First-principles data

[r2SCAN meta-GGA] YZn3Ga (space group I4mm): formation energy = -0.47 eV per atom
[r²SCAN+rVV10] ZnMoO4 (space group P2/c), (111) surface: γ_surf = 0.83 J/m^2
[r²SCAN+rVV10] triclinic ScSeS (space group P-1): mass density = 4.09 g/cm^3, energy relative to the most stable decomposition products = 54 meV/atom, atomization energy per atom = 5.06 eV per atom
[r2SCAN meta-GGA] orthorhombic intermetallic Sc2Pt (space group Pnma): formation energy = -1.05 eV per atom